| Crystal | Space group | Method | Remark | Formation energy [eV per atom] |
|---|---|---|---|---|
| cubic ScHfAu2 | Fm-3m | HSE06 | doubtful: it includes the strain energy of another functional's geometry | -0.62 |
| BaMnAs | P4/nmm | LDA | doubtful: it includes the strain energy of another functional's geometry | -0.55 |
| cubic K2TaBiO6 | Fm-3m | LAK | doubtful: it includes the strain energy of another functional's geometry | -2.14 |
| rhombohedral Ti2Ru3Sb2 | R3m | HSE06 | - | -0.82 |
| rhombohedral IrNiSi4 | R-3m | PET-OMat-S (machine-learned potential) | - | -0.41 |
| Zr3S2Se4 | P3m1 | rVV10 | - | -1.44 |
| rhombohedral CsInS2 | R-3m | AM05 | - | -1.01 |
| monoclinic Rb2NaInI4 | P2/m | PET-MAD-S 1.6 (machine-learned potential) | - | -1.46 |
| tetragonal NaCa2SbO | P4/mmm | mBEEF | - | -1.77 |
| SrCa2O3 | Immm | MACE-MPA-0+D3(BJ) (machine-learned potential) | - | -2.96 |
| orthorhombic WMoRhCu | Pmmm | GAM | - | 0.22 |
| tetragonal In2GaAl2P5 | I-4m2 | OFR2 | - | -0.47 |
| rhombohedral Bi3AsSe3Te3 | R3m | r²SCAN+D3(BJ) | - | -0.27 |
| tetragonal Nb3B2 | P4/mbm | AM05 | - | -0.69 |
| BaPtTe | P-6m2 | PET-OMat-S (machine-learned potential) | - | -1.12 |
| tetragonal Ti2PdAu3 | P4mm | r²SCAN+SOC | - | -0.59 |